DFT results

| crystal | space group | functional | remark | highest-frequency Γ mode without LO–TO splitting [cm⁻¹] |
|---|---|---|---|---|
| tetragonal MgCd<sub>4</sub>Se<sub>5</sub> | I-4 | PET-OMat-S (machine-learned potential) | without LO-TO splitting | 263 |
| B5P2AsSb2 | R3m | DFT-PBEsol | without LO-TO splitting | 775 |
| orthorhombic SrYAgSSe<sub>2</sub> | Cmcm | DFT-PBEsol | without LO-TO splitting | 258 |
| MgHf5N6 | C2/m | DFT-PBEsol | without LO-TO splitting | 585 |
| tetragonal YRh<sub>4</sub>Ge<sub>2</sub> | P4<sub>2</sub>/mnm | DFT-PBEsol | without LO-TO splitting | 281 |
| orthorhombic Ti<sub>3</sub>TaW<sub>4</sub> | Cmm2 | EAM (force field) | without LO-TO splitting | 275 |
| W2MoN3 | P-6m2 | DFT-PBEsol | without LO-TO splitting | 507 |
| tetragonal Mg<sub>2</sub>NbPd<sub>3</sub> | P4/mmm | PET-MAD-S 1.6 (machine-learned potential) | without LO-TO splitting | 290 |
| orthorhombic YTaN<sub>2</sub>O | Pmc2<sub>1</sub> | DFT-PBEsol | without LO-TO splitting | 877 |
| rhombohedral Cr<sub>2</sub>RhN | R3m | DFT-PBEsol | without LO-TO splitting | 640 |
| orthorhombic YTeBr | Pmmn | MACE-MPA-0+D3(BJ) (machine-learned potential) | without LO-TO splitting | 190 |
| rhombohedral In<sub>3</sub>Ga<sub>2</sub>As<sub>2</sub>Sb<sub>3</sub> | R3m | DFT-PBEsol | without LO-TO splitting | 240 |